Simulation summary

DFT-PBEsol predicts that B1-phase Ga₀.₇₅Sc₀.₂₅N with B occupying 4.17% of cation sites (zero external stress, random alloy modelled by one Ga₃₄Sc₁₂B₂N₄₈ SQS) (remark: the same calculation in r2SCAN+rVV10 missed its lab check) has an energy relative to the wurtzite phase of 428.1 meV per formula unit. transition-state theory with Eckart tunneling on PBE0-D3(BJ)//ωB97X-D3(BJ) gives the abstraction GaF₃(g) + SiH₃(g) → GaF₂(g) + SiH₃F(g) (remark: overstated, as the saddle lies below the reactants) a base-10 logarithm of the limiting high-pressure rate constant k_∞ in cm³ molecule⁻¹ s⁻¹ at 100 °C of -9.4, a base-10 logarithm of the limiting high-pressure rate constant k_∞ in cm³ molecule⁻¹ s⁻¹ at 200 °C of -9.4, a base-10 logarithm of the limiting high-pressure rate constant k_∞ in cm³ molecule⁻¹ s⁻¹ at 300 °C of -9.6 and a base-10 logarithm of the limiting high-pressure rate constant k_∞ in cm³ molecule⁻¹ s⁻¹ at 400 °C of -9.9. HSE06 on r2SCAN+rVV10 geometries predicts that layered hexagonal AlN doped with 4.17 cat% Sc, held flat (zero external stress, random alloy modelled by one Al₄₆Sc₂N₄₈ SQS) (remark: not checked against measurements) has a ΔE_VBM with respect to the wurtzite phase (aligned at anion sites) of 1.23 eV and a ΔE_c relative to wurtzite (anion-aligned) of 0.29 eV. r2SCAN ΔSCF on r2SCAN+rVV10 geometries predicts that a Cl atom (bonded to B, and to Ti of the surface; one of 3 alike) of intact adsorbed BCl3 on bare TiN(100) (coverage 0.86 per nm²) (remark: not checked against measurements) has a ΔBE(Cl 2p3/2) vs. Cl bonded to B in BCl₃(g) (adsorbate-free surface work function Φ added) of -4.00 eV, an initial-state term of ΔE_B(Cl 2p3/2) relative to Cl attached to B in BCl₃ gas, after adding the work function Φ of the adsorbate-free surface of -1.53 eV and an electronic relaxation part of the work-function-corrected chlorine 2p3/2 XPS shift vs. Cl attached to B in BCl₃ vapour (Φ of the adsorbate-free surface added) of -2.47 eV. ωB97M-V//PBE0-D3(BJ) predicts that the gas-phase reaction SiH3(NsBu2) + NH3 → SiH2(NH2)(NsBu2) + H2 (remark: not checked against measurements; the barrier from the reactants' complex may be much higher) has a one-step enthalpic barrier at 298 K, measured from the isolated reactants of 152.0 kJ mol⁻¹, an activation Gibbs energy ΔG‡ at 298 K and 1 bar for a single step, with separated reactants as the zero of energy of 201 kJ mol⁻¹, an activation Gibbs energy ΔG‡ at 500 K and 1 bar for a single step, with separated reactants as the zero of energy of 235 kJ mol⁻¹ and an activation Gibbs energy ΔG‡ at 700 K and 1 bar for a single step, with separated reactants as the zero of energy of 268 kJ mol⁻¹. r2SCAN+rVV10 gives the etch step (*O)3SiH + HF(g) + HF(g) → (*O)2SiHF + *OH + HF(g) (HF breaking the Si-O back bond, with a second HF as the proton's relay) on α-cristobalite SiO2(101) with 4.9 Si-H per nm² (1.63 nm² cell) a Si-F distance at the transition state (a bond that the reaction forms) of 1.94 Å, a F-H distance at the transition state (a bond that the reaction forms) of 1.11 Å, a O-H distance at the transition state (a bond that the reaction forms) of 1.10 Å, a F-H distance at the transition state (a bond that the reaction breaks, shorter of two) of 1.17 Å, a F-H distance at the transition state (a bond that the reaction breaks, longer of two) of 1.29 Å and a scissile Si–O bond length in the transition structure of 1.77 angstrom. r2SCAN+rVV10 gives the band of the rock of SH2 bonded to Zn (mixed with the bend of SH bonded to Zn; the lower in wavenumber of 2 such; 3 modes per cell) on zinc-blende ZnS(110), with one H2S for each top Zn, a third of them split into SH and H (1.2 nm² cell) (remark: not checked against measurements) a per-cell infrared absorption intensity for light polarized normal to the surface of 0.9 km/mol. optB88-vdW//rev-vdW-DF2 predicts that the reaction SiH2I2* → SiH2I* + I* on Si-terminated PtSi(011) (axes b < a < c) precovered with 6.3 Cl per nm² (in-plane cell area 1.58 nm²) (remark: the same calculation in rev-vdW-DF2 missed its lab check on clean surfaces' barriers; the barrier may be too high, as the path starts above the reactants' lowest state; the layer rearranges into a higher form than its reference, and a lower one may exist; it binds differently on the clean surface) has a change in apparent activation energy relative to the clean surface, both measured from the gas phase of 1.73 eV. r2SCAN + T-matrix and Boltzmann transport predicts that V on In's site in zinc-blende InP [F-43m] (neutral, 2 unpaired electrons, 1e20 defects/cm³) (remark: this method missed its lab check; leaves out scattering by the defect's spin or reorientation) has a mean phonon scattering rate at 0.5 THz due solely to defect-induced IFC changes of 0.013 ns⁻¹, a mean phonon scattering rate at 1 THz due solely to defect-induced IFC changes of 0.34 ns⁻¹, a mean phonon scattering rate at 1.5 THz due solely to defect-induced IFC changes of 3.1 ns⁻¹, a mean phonon scattering rate at 2 THz due solely to defect-induced IFC changes of 19 ns⁻¹ and a mean phonon scattering rate at 3 THz due solely to defect-induced IFC changes of 19 ns⁻¹. r2SCAN+rVV10 predicts that the reaction AlH* + 2 F* → Al vacancy + AlHF2(g) at a top Al atom (originally bonded to 3 O and 3 F) on surface-fluorinated α-Al₂O₃(0001), 15.3 F nm⁻² (surface area of 1.37 nm² per cell) (remark: not checked against measurements) has an energy to desorb the etch product of 4.27 eV. RPBE predicts that substitutional Cl on Mo sites at the MoSi₂(110)/TaN(0001) interface (tetragonal MoSi₂, Ta-terminated WC-type TaN) (0.71 nm² of interface per solute atom, surface cell ratio 4:9, relative rotation 0.1°, residual TaN strain 2.8% / 2.5%) (remark: the same calculation in r2SCAN missed its lab check; an idealized interface, with no sites tried inside the TaN; the conductor would break within itself first) has a Rice-Wang change in work of separation per solute atom, solute on the TaN fracture surface (negative if embrittling) of -5.26 eV. one-shot HSE06 on r2SCAN+rVV10 orbitals and geometries gives a free-standing (101) film of 6 cation layers cut from polar orthorhombic (Pca21) ZrO2 (polar axis c, with 3 H2O taken up on each face and 1 × (H⁺ taken off on the positive face and H⁺ added on the negative face) per 37 Å² cell) (remark: not checked against measurements; sensitive to the arrangement of H; the k-mesh can miss a band edge) an EA (bulk band edge, positive polar face) of 1.86 eV and an electron affinity (EA) based on the bulk conduction band edge, on the face with negative polarisation charge of 0.61 eV. B2GP-PLYP-D3(BJ)//ωB97X-D3(BJ) predicts that the gas-phase DI process SnH₂(C₂H₄) + e⁻ → C₂H₄ + [SnH₂]⁺ (loosely bound adduct of its fragments) + 2 e⁻ (remark: not checked against measurements) has a thermochemical threshold at 0 K of 8.19 eV. transition-state theory on optB88-vdW//r2SCAN+rVV10 (no better than guessing on published processes) predicts that the initial uptake of tricarbonyl(trimethylenemethane)ruthenium after the inhibitor trimethoxy(propyl)silane (100 Pa; a full layer wherever it stays) on amorphous Si₃N₄ film surface (4.3 NH₂/nm² and 4.3 NH/nm²) against amorphous SiO₂ film surface (4.1 OH/nm²) (precursor partial pressure 10 Pa) (remark: r2SCAN+rVV10 missed its lab check on sticking probabilities; first steps on ideal surfaces, not a film's selectivity; one patch of a glass that a learned potential made; the limits are for a further step that takes 1 s or no time; the reference surface relaxed to a lower form; the slab has a lower form; this approach missed its lab check on selectivity) has a log₁₀ of uptake rate on Si₃N₄ over SiO₂ (lower limit, 150 °C) of -7.1, a log₁₀ of uptake rate on Si₃N₄ over SiO₂ (lower limit, 250 °C) of 4.3, a log₁₀ of uptake rate on Si₃N₄ over SiO₂ (lower limit, 350 °C) of 3.9, an upper limit of the common logarithm of the ratio of the uptake rate on Si₃N₄ to that on SiO₂ at 150 °C of -2.3, an upper limit of the common logarithm of the ratio of the uptake rate on Si₃N₄ to that on SiO₂ at 250 °C of 9.7 and an upper limit of the common logarithm of the ratio of the uptake rate on Si₃N₄ to that on SiO₂ at 350 °C of 8.3. RPBE-D3//r2SCAN+rVV10 gives SiMe3(NMe2) adsorbed on Si(100)-(2×1), with one OH and one H on each dimer, and every OH on the same side of the row (0.85 intact molecules per nm²) (remark: not checked against measurements) an adsorption energy, negative when adsorption is favourable of -0.77 eV. r2SCAN+rVV10 predicts that a Si atom (in H4NSi3; bonded to 2 H and N, and to Ru of the surface) of reacted trisilylamine (split into H4NSi3 (on O and Ru) and 5 × H (on Ru)) on Ru(0001), with a quarter layer of O in hcp hollows (2×2) (coverage 0.99 per nm²) (remark: other products may be lower) has a bond distance R(Si–H) of 1.49 angstrom, a bond distance R(Si–N) of 1.78 angstrom, a silicon–ruthenium bond distance to the surface of 2.38 angstrom and a height along the surface normal, measured from the adsorbate-free slab's topmost heavy atom of 1.1 angstrom. DFT (r2SCAN) predicts that the F-43m phase of InP with Be-for-In substitution at 6.25% of the In positions (doping level 1.2×10²¹ cm⁻³) (periodic impurity array (q = 0), undoped r2SCAN+rVV10 latt. params., w/o SOC) (remark: not checked against measurements) has a depth of the Fermi level below the VBM (pristine host, same hole density, compensating jellium) of 0.271 eV. harmonic transition-state theory on RPBE//rev-vdW-DF2 predicts that Al(CH₃)₂Cl₂(ads) + Ti(CH₃)Cl₂(ads) → Ti(CH₃)₂Cl₂(ads) + Al(CH₃)Cl₂(ads) on Al-terminated γ-TiAl(110) (remark: only an estimate, as no saddle converged) has a log10(k_rev/s⁻¹) at 300 °C, per site at unit coverages of 1.9. LAK on r2SCAN geometries gives monoclinic β-Ga₂O₃ (C2/m) with 4.17% of the Ga atoms replaced by W (1.6×10²¹ cm⁻³) (neutral dopant in a periodic supercell, site coordinated by 6 O, undoped r2SCAN lattice parameters, C_s site symmetry, without SOC) (remark: the same calculation in HSE06 missed its lab check; dopant states pin the Fermi level, so the carrier count is an estimate) an absorption-edge blueshift of the pristine host in the rigid-band approximation (RBA) at equivalent electron doping of 0.241 eV, a rigid-band electron optical effective mass of the undoped host at equal carrier density of 0.303 m₀ and an unscreened free-carrier plasma energy from rigid filling of the undoped host's conduction bands to the same electron concentration of 0.601 eV. DFT (LDA) gives HfO₂:Mg (3.12 cat%) in the monoclinic P21/c phase with compensating V_O on 1.56% of sites (epitaxial constraint: polar phase (111), biaxial strain +1%, orientation of lowest energy for this phase, 1 SQS, Hf₃₁MgO₆₃) (remark: not checked against measurements) a mean static dielectric constant at fixed strain of 18.1, a clamped static out-of-plane κ for a long axis about 55° and a 2-fold axis about 55° to the film normal, the normal lying in the obtuse angle of 19.5, an average high-frequency dielectric constant ε_∞ of 5.09, a smallest principal component of the clamped static dielectric tensor of 15.8, an intermediate principal low-frequency dielectric constant at constant strain, ionic plus electronic of 18.6 and a maximum principal value of the clamped static dielectric tensor (constant strain) of 19.9. PBEsol (partly with r2SCAN force constants) + T-matrix and Boltzmann transport predicts that a Br_C center in 4H-SiC (4H structure, h site of the C sublattice, defect charge +3, 1 × 10^20 defects per cm³, scattering by free carriers omitted) (remark: the same calculation in r2SCAN missed its lab check on dopants that give free carriers; the defect's scattering is probably a little low; from a small supercell, whose images affect the defect strongly) has a 300 K lattice thermal conductivity k_⊥c of 161 W m-1 K-1 and a lattice contribution to the thermal conductivity in the c direction at 300 K of 144 W m-1 K-1. RPBE ΔSCF on r2SCAN+rVV10 geometries predicts that an N atom (bonded to 2 H and C, and to Mo of the surface) of intact adsorbed BuNH2 on Mo(110)-(2×1)-O (θ = 1/2, 3-fold hollow sites) (adsorbed at an areal density of 0.89/nm²) (remark: not checked against measurements) has a core-level N 1s binding-energy shift (relative to N bonded to 2 H and C in gaseous BuNH2, after adding the adsorbate-free surface's work function) of 0.08 eV. transition-state theory on rev-vdW-DF2//r2SCAN+rVV10 predicts that Mo(C6H6)2 adsorbed on clean platinum (111) surface (A = 1.07 nm², P = 10 Pa) (remark: this method missed its lab check on desorption; crowded by its periodic images; its electronic state is in doubt; the adsorbed molecule has a nearly broken bond) has a common logarithm of the fraction of sites occupied by the intact molecule at equilibrium at 250 °C, disregarding reactions of 0.0. PBEsol + Boltzmann transport with a constant relaxation time gives LaNi₅P₃ [Cmcm, #63] (r2SCAN cell and atomic positions, with b > c > a) (remark: the same calculation in r2SCAN missed its lab check on Hall coefficients for a constant mean free path) an ordinary Hall effect (OHE) coefficient in a weak a-axis magnetic field at 295 K (negative for electrons) of 3.34 ×10⁻¹⁰ m³/C, a normal Hall coefficient at 295 K (low field along b, negative for n-type conduction) of 0.118 ×10⁻¹⁰ m³/C, an ordinary Hall resistivity per unit field ρ_H/B at 295 K for weak B along c (negative for electron-like conduction) of 3.80 ×10⁻¹⁰ m³/C and an ordinary Hall coefficient R_0 in the weak-field limit at 295 K, averaged over directions (negative for electron-like carriers) of 2.42 ×10⁻¹⁰ m³/C. r2SCAN with HSE06 band edges gives a Ruᵢ center in cubic BN (optimal growth conditions for doping, Ru at 0 eV on a chemical-potential scale where the pure element is 0) (remark: a lower state may be missing; not converged with the cell's size; not checked against measurements) a formation energy at the VBM for charge state 0 of 19.26 eV, a formation energy at the VBM for charge state -1 of 24.17 eV and a formation energy at the VBM for charge state -2 of 29.59 eV. DFT (r2SCAN) predicts that Ag on La's site in hexagonal La2O3 [P-3m1] (remark: this charge state isn't settled) has a Q_Bader(Ag), q = +3 of 1.14 e. HSE06 on r2SCAN geometries predicts that the 24 Zn atoms in amorphous InGaZnO4 (cooled at 270 K/ps) (defect-free, quenched sample 5) (remark: such values missed their lab check; a learned potential made the glass) has a mean absolute ⁶⁷Zn quadrupolar coupling constant C_Q over all sites of 22.9 MHz, an average magnitude of C_Q(⁶⁷Zn) for the 21 Zn atoms bonded to 4 O of 22.9 MHz and an average magnitude of C_Q(⁶⁷Zn) for the 3 Zn atoms bonded to 5 O of 23.1 MHz. LDA on r2SCAN+rVV10 geometries predicts that a freestanding (100)-oriented brookite (Pbca) TiO₂ film 6 cation layers thick (indexed with a = 9.2 Å, b = 5.4 Å, c = 5.1 Å, O adatoms in a peroxo configuration, 1 per 28 Å² cell on each face) (remark: not checked against measurements; these methods wrongly put other TiO2 phases below rutile) has an E_rel (refs. bulk P42/mnm rutile and free O₂, 0 K) of 316.6 meV per cation and an energy of the parent bulk crystal relative to bulk rutile (P42/mnm) of -31.7 meV per cation. DFT (r2SCAN) gives a B_O center in t-HfO₂ a nearest-neighbour distance d_NN of B (neighbour: O), charge +5 of 1.46 angstrom, an off-center displacement of B (charge state +5) of 2.21 angstrom, a nearest-neighbour distance d_NN of B (neighbour: Hf), charge -3 of 2.10 angstrom and an off-center displacement of B (charge state -3) of 0.26 angstrom. r2SCAN+rVV10 gives Pca2₁ HfO₂ with 18.8% Al on cation sites, compensated by vacancies on 4.69% of O sites (0 GPa, Hf₂₆Al₆O₆₁ quasirandom supercell, single configuration, single domain, 1-axis on the long axis, 3-axis on the polarization vector as defined from cubic fluorite) (remark: not checked against measurements; the polar phase is strongly distorted) a C44 of 63 GPa, a C55 of 22 GPa and a C66 of 82 GPa. PBEsol (partly with r2SCAN force constants) + T-matrix and Boltzmann transport gives an As_O center in wurtzite BeO (charge state -1, free-carrier scattering neglected, defect concentration 1 × 10²⁰ cm⁻³, directionally averaged) (remark: the same calculation in r2SCAN missed its lab check on dopants that give free carriers; the defect's scattering is probably a little low; the change in the bonds probably reaches beyond the atoms calculated) a loss of lattice thermal conductivity (LTC) at 300 K of 62 % and an added lattice thermal resistivity Δ(1/κ_L) at 300 K of 4.4 m K/kW. ωB97M-V//ωB97X-D3(BJ) predicts that gaseous ZrHCl3 (name: trichlorohydridozirconium) has a Zr 4d contribution to the orbital occupied by the extra electron at the optimized anion geometry of 78 %, a Cl 3p contribution to the orbital occupied by the extra electron at the optimized anion geometry of 10 %, a Zr 5s contribution to the orbital occupied by the extra electron at the optimized anion geometry of 5 %, a residual weight of the relaxed anion's extra-electron orbital after projecting out the occupied free-atom shells of 7 % and a root-mean-square (RMS) radius of the orbital occupied by the extra electron in the geometry-optimized anion of 1.6 angstrom.